Computed values

Compound	Symmetry	System	Method	Remark	Result
Ge	P63/mmc	hexagonal-diamond structure, in tension along [0001], other stresses relaxed	DFT-r2SCAN	-	σ_true at 1% tensile strain 1.70 GPa; σ_true at 2.5% tensile strain 4.00 GPa; σ_true at 5% tensile strain 7.37 GPa; σ_true at 7.5% tensile strain 10.2 GPa; σ_true at 10% tensile strain 12.3 GPa; σ_true at 12.5% tensile strain 13.8 GPa
TaAl3	I4/mmm, #139	D0₂₂ structure, uniaxial strain normal to (100), lateral dimensions fixed	DFT-r2SCAN	past the first instability in r2SCAN	σ_true at 18% tensile strain 30.1 GPa; σ_true at 21% tensile strain 31.6 GPa; σ_true at 24% tensile strain 32.2 GPa; σ_true at 27% tensile strain 32.0 GPa; σ_true at 30% tensile strain 31.3 GPa
Ru	P63/mmc, #194	ordered alloy with As on 1 of 16 Ru sites, neutral Ru15As supercell, space group P-6m2, uniaxial tension along [0001], all other stress components relaxed	DFT-r2SCAN	run without spin, though a magnetic state lies lower at the highest stress	σ_true at 1% tensile strain 4.73 GPa; σ_true at 2.5% tensile strain 11.3 GPa; σ_true at 5% tensile strain 20.8 GPa; σ_true at 7.5% tensile strain 28.4 GPa; σ_true at 8.8% tensile strain 31.2 GPa; σ_true at 10% tensile strain 33.2 GPa
NiSi2	Fm-3m, #225	CaF2-type, under uniaxial tensile stress along [100]	DFT-PBEsol	-	σ_true at 1% tensile strain 0.75 GPa; σ_true at 2.5% tensile strain 1.98 GPa; σ_true at 5% tensile strain 4.41 GPa; σ_true at 7.5% tensile strain 6.87 GPa; σ_true at 10% tensile strain 9.32 GPa; σ_true at 12.5% tensile strain 11.6 GPa